Calculated properties

compound	case	theory	remark	result
CH<sub>3</sub>OH* on F-precovered Ir(111), 11.6 F nm⁻²	in-plane cell area 1.03 nm²	RPBE//rev-vdW-DF2	the same calculation in rev-vdW-DF2 missed its lab check on clean surfaces	chemisorption or physisorption energy (negative if bound) -0.95 eV; coverage-induced change in adsorption energy from the clean surface (positive if weaker) -0.91 eV
Si<sub>0.5</sub>Ge<sub>0.5</sub>(100) with OH on each dimer's Si and H on its Ge, on alternate sides of the row, with adsorbed MoO<sub>2</sub>Cl<sub>2</sub>	non-dissociative adsorption, θ = 0.82 nm⁻²	rev-vdW-DF2//r2SCAN+rVV10	not checked against measurements; one random arrangement of the alloy; at best metastable, as a reacted form is lower in r2SCAN+rVV10	E<sub>slab</sub>+ads − E<sub>slab</sub> − E<sub>ads</sub>,free -0.80 eV
O2 adsorbed on bare W(110)	coverage 0.88 per nm², intact	rev-vdW-DF2	the same calculation in r2SCAN+rVV10 missed its lab check; at best metastable, as a reacted form is lower in r2SCAN+rVV10	E<sub>slab</sub>+ads − E<sub>slab</sub> − E<sub>ads</sub>,free -1.62 eV
HfI4 adsorbed on bare monoclinic WO3(001)	coverage 0.92 per nm², intact	HSE06-D3//r2SCAN+rVV10	not checked against measurements	E<sub>slab</sub>+ads − E<sub>slab</sub> − E<sub>ads</sub>,free -2.04 eV